Simulation summary

According to r2SCAN+rVV10, Cu1 Mn1 O3 [#2] has a formation energy of -1.6 eV per atom.